Computed values

In experiments on Cu2O (Pn-3m) at ambient pressure, the band gap is 2.1 eV (direct). With LDA, we obtain for Cu2O (space group Pn-3m) (at 5 GPa) a theoretical band gap Eg of 0.68 eV.
With r²SCAN, we obtain for CaCN2 (space group R-3m) a theoretical band gap Eg of 3.99 eV.
Calculations on Zn2MgS3 (space group I-4m2) with revPBE yield a theoretical band gap Eg of 2.65 eV.
In the lab, unstrained PbSe (rocksalt, Fm-3m) shows a band gap of 0.26 eV (direct). With LDA, we obtain for rock-salt PbSe (space group Fm-3m) (+1.5% biaxial strain in the (001) plane) a theoretical band gap Eg of 0.23 eV.